DFT results

Ba8Sc2Cr4Hf5Ge2V2O20 (space group P4/mmm) by r²SCAN -> bulk modulus 121 GPa